DFT results

monoclinic Ti12O23 (space group C2/m) by r²SCAN -> shear modulus μ 65 GPa, Young's modulus 175 GPa
cubic Zn4Al6S13 (space group I-43m) by r²SCAN -> shear modulus μ 24 GPa, Young's modulus 65 GPa
angelellite (Fe4O3(AsO4)2) (space group P-1) by r²SCAN+U -> shear modulus μ 66 GPa, Young's modulus 169 GPa
tetragonal BaRu2P2 (space group I4/mmm) by r²SCAN -> shear modulus μ 52 GPa, Young's modulus 134 GPa
tetragonal Th2Bi (space group I4/mmm) by r²SCAN+rVV10 -> shear modulus μ 22 GPa, Young's modulus 59 GPa
CaGeWO6 (space group Pna21) by r²SCAN -> shear modulus μ 95 GPa, Young's modulus 236 GPa
WTcCo2B2 (space group Pmc21) by r²SCAN -> shear modulus μ 185 GPa, Young's modulus 471 GPa
monoclinic Ni2Pd6CuAu3Al6 (space group Cm) by r²SCAN -> shear modulus μ 49 GPa, Young's modulus 133 GPa
triclinic CaFe2Sb2(PO4)5(SO4) (space group P1) by r²SCAN+U -> shear modulus μ 43 GPa, Young's modulus 105 GPa
cubic LiNiCuSn (space group F-43m) by r²SCAN+rVV10 -> shear modulus μ 36 GPa, Young's modulus 97 GPa
tetragonal Ca2BeN2 (space group I4/mmm) by r²SCAN -> shear modulus μ 44 GPa, Young's modulus 113 GPa
NaNd2Co2Si2 (space group I4/mmm) by PBEsol -> shear modulus μ 30 GPa, Young's modulus 71 GPa
hexagonal Hf3Tl2B4 (space group P-6m2) by r²SCAN -> shear modulus μ 77 GPa, Young's modulus 196 GPa
cubic ScCo3B (space group Pm-3m) by r²SCAN -> shear modulus μ 97 GPa, Young's modulus 244 GPa
hexagonal ordered Ba0.2Sr0.8O (space group P6_3/mmc) by r²SCAN+rVV10 -> shear modulus μ 53 GPa, Young's modulus 134 GPa
Li5Tl4Ag4Zn2In5S20 (space group I-4) by r²SCAN+rVV10 -> shear modulus μ 16 GPa, Young's modulus 43 GPa